{"formula": "Y₃Au₂Zn₂Si₄", "sg": "#71", "xc": "r2SCAN", "nearest neighbours (Si–Si) [Å]": 2.33, "nearest neighbours (Au–Si) [Å]": 2.40, "nearest neighbours (Zn–Si) [Å]": 2.50, "nearest neighbours (Y–Au) [Å]": 3.11, "nearest neighbours (Y–Si) [Å]": 3.12}
{"formula": "CaPt₄Ga₂Al", "sg": "#166", "xc": "r2SCAN", "energy of formation [eV/atom]": -0.88}